First-principles data

At the DD-RSH-CAM level, the point defect Hᵢ in Sr₅Mo₂N₇ (P1̄) shows a transition level above valence band (+1/-1) of 1.43 eV and a transition level below conduction band (+1/-1) of 1.23 eV.
At the HSE06 level, B_C-Hᵢ in 4H-silicon carbide (remark: at or just beyond a band edge in HSE06) shows a transition level above valence band (+1/0) of -0.06 eV and a transition level below conduction band (+1/0) of 3.20 eV.
At the HSE06 level, the point defect Nbᵢ in Nb₂O₂(SO₄)₃ (Pna2₁) shows a transition level above valence band (+2/+1) of 3.12 eV, a transition level below conduction band (+2/+1) of 1.63 eV, a transition level above valence band (+1/0) of 3.33 eV and a transition level below conduction band (+1/0) of 1.42 eV.
At the r2SCAN with HSE06 band edges level, the point defect Hᵢ in KNa₂P₃O₉ (P1̄) shows a transition level above valence band (+1/-1) of 3.96 eV and a transition level below conduction band (+1/-1) of 3.20 eV.
According to HSE06, interstitial H in GaSe (P-6m2) has a transition level above valence band (+1/-1) of 0.87 eV and a transition level below conduction band (+1/-1) of 0.98 eV.
At the DD-RSH-CAM level, N on S's site in ZnIn2Se2S2 (P1) (site 1a at 0.35 0.37 0.25) shows a transition level above valence band (0/-1) of 1.66 eV and a transition level below conduction band (0/-1) of 0.96 eV.
According to DD-RSH-CAM, Sn on In's site in Cu2InAlS4 (I-4) has a transition level above valence band (+1/0) of 1.91 eV, a transition level below conduction band (+1/0) of 0.81 eV, a transition level above valence band (0/-1) of 2.17 eV and a transition level below conduction band (0/-1) of 0.55 eV.
According to r2SCAN+rVV10 with HSE06 band edges, the point defect V_H in Zr(HPO₄)₂·H₂O (P2₁/c) (4e (0.31, 0.72, 0.83)) (remark: further charges may be stable; The perfect crystal gains by a distortion that a defect or a carrier set off in another calculation, so it is probably unstable at 0 K, and these numbers are for the undistorted form) has a transition level above valence band (0/-1) of 2.67 eV and a transition level below conduction band (0/-1) of 4.17 eV.